| Formula | Case | Theory | Remark | Segregation energy from the same sort of site in bulk NiAl (negative if bound) (most stable site) [eV] |
|---|---|---|---|---|
| Si substituting for Ni at the Σ3 (112)[1-10] symmetric tilt grain boundary in CsCl-type NiAl | 1.24 solute atoms per nm² | RPBE | not checked against measurements | -0.53 |